crystal; symmetry; case; functional; remark; magnetic moment per atom [Bohr magnetons per atom]
Fe2AlO4 spinel; Fd-3m; +1.2% shear strain between [001] and [110]; GGA-PBEsol; -; 1.29
MoVSeTe3; P3m1; -; HSEsol; -; 0.17
La2OsCo3; P63/mmc, #194; -; GGA-PBE; -; 0.00
NaCl-type GdS; -; -; GGA-PBE; -; 0.00
MnOsPtGa; F-43m, #216; -; GGA-PBEsol; not the ground state; 0.99
Fe9CoPtPd; Pm, #6; -; GGA-PBEsol; -; 2.20
LaBi2FeO6; R3, #146; at 10 GPa; LDA; -; 0.50
YBiCr2O6; R3, #146; +2.4% biaxial strain in the (0001) plane; BLYP; -; 0.60